Calculated properties

[r2SCAN meta-GGA] CdPb2S3 [#71], ε_biax = +0.8% in the (001) plane: lowest ω_opt(Γ) (< 0 if imaginary) = -54.19 cm^-1, mean clamped-ion dielectric constant = 11.46, long-wavelength index of refraction (isotropic average) = 3.385
[r2SCAN meta-GGA] LuCuO2 [#194], under biaxial strain of -1.5% in the (10-10) plane, other dimensions fixed: lowest ω_opt(Γ) (< 0 if imaginary) = 19.43 cm^-1, mean clamped-ion dielectric constant = 4.880, long-wavelength index of refraction (isotropic average) = 2.209
[DFT (PBEsol)] BaGe2 (barium digermanide) [#164]: lowest ω_opt(Γ) (< 0 if imaginary) = 104.1 cm^-1
[DFT (PBEsol)] CdGa2Te2Se2 [#5]: lowest ω_opt(Γ) (< 0 if imaginary) = 51.74 cm^-1